Simulation summary

formula; space group; system; method; result; measured
ordered Sn0.5Si0.5O2; F-43m, No. 216; -; GGA-PBEsol; static dielectric constant 4.4; -
CuSbOS; R3m, No. 160; at 4 GPa; GGA-PBE; change in cell volume -5.400 %; -
rock-salt ZrN; Fm-3m; at 2 GPa; GGA-PBEsol; "lattice parameter a 4.533 Å; mass per unit volume 7.504 g/cc; mean nearest-neighbour distance 2.266 Å; shortest Zr–neighbor distance in the first coordination shell 2.266 Å; distance from zirconium to the furthest atom in its first coordination sphere 2.266 Å; change in cell volume -0.726 %"; "ZrN (Fm-3m) at ambient pressure: density 7.1 g/cm³; ZrN (cubic, Fm-3m) at ambient pressure: a = 4.56 Å (298 K)"
AlMoRhCo; Pmmm, No. 47; at 7.5 GPa; GGA-PBE; "lattice parameter a 3.614 Å; b-axis lattice constant 3.603 Å; c 4.049 Å; mass per unit volume 8.967 g/cc; mean nearest-neighbour distance 2.552 Å; ⟨d⟩ from the Al site to its 12 NNs 2.659 Å"; -
LuSi2NbO8; I-4m2, No. 119; -; LDA; effective mass of electrons 1.98 m_e; -
GaAlNP; R3m, No. 160; at 10 GPa; r²SCAN; "lattice parameter a 3.379 Å; c 17.11 Å; mass per unit volume 4.172 g/cc; mean nearest-neighbour distance 2.022 Å; shortest N–neighbor distance in the first coordination shell 1.945 Å; distance from nitrogen to the furthest atom in its first coordination sphere 2.002 Å"; -
HfZrSe2Te2; Pm, No. 6; -; PBE+D3(BJ); "shortest Hf–neighbor distance in the first coordination shell 2.648 Å; distance from hafnium to the furthest atom in its first coordination sphere 2.887 Å"; -
ordered CdS0.6Se0.4; R3m, No. 160; -; GGA-PBE; "mass per unit volume 4.907 g/cc; mean nearest-neighbour distance 2.593 Å; lattice parameter a 4.273 Å; c 52.40 Å; ⟨d⟩ from the Cd site to its 4 NNs 2.619 Å"; -
Li4Au2CdSn; R3m; -; MACE-MPA-0 (machine-learned potential); "shear modulus (VRH average) 19.98 GPa; Young's modulus E in the Hill approximation 53.08 GPa; single-crystal elastic constant C11 94.76 GPa; single-crystal elastic constant C12 37.05 GPa; single-crystal elastic constant C13 24.43 GPa; single-crystal elastic constant C33 102.5 GPa"; -
RbWN2F; P4/mmm, No. 123; -; rSCAN; calculated energy gap 0.00 eV; -
InAl2BAs4; R3m; -; HSE; calculated energy gap 0.21 eV; -
KAsO2; Pbcm, No. 57; +1% biaxial strain in the (100) plane; PW91; "energy relative to the unstrained structure 0.979 meV per atom; average in-plane stress (tensile positive) 0.766 GPa"; -
HfPtSe2Te2; P2/m, No. 10; -; r²SCAN; near-Fermi-level density of states (DOS, window half-width ≈ 0.2 eV) 0.177 states/eV per atom; -
Nb2W2Mo3; R3m, No. 160; at 5 GPa; GGA-PBEsol; "lattice parameter a 2.995 Å; c 43.53 Å; mass per unit volume 12.39 g/cc; mean nearest-neighbour distance 2.672 Å; shortest Nb–neighbor distance in the first coordination shell 2.703 Å; distance from niobium to the furthest atom in its first coordination sphere 2.995 Å"; -
Ti2MoN3; Immm, No. 71; at 12 GPa; r²SCAN; "lattice parameter a 2.948 Å; b-axis lattice constant 4.216 Å; c 9.041 Å; mass per unit volume 6.906 g/cc; mean nearest-neighbour distance 2.077 Å"; -
TlYGe2N4; I-4, No. 82; on the lattice of TlBiGe2N4; GGA-PBEsol; "mean nearest-neighbour distance 2.045 Å; ⟨d⟩ from the Y site to its 4 NNs 2.418 Å"; -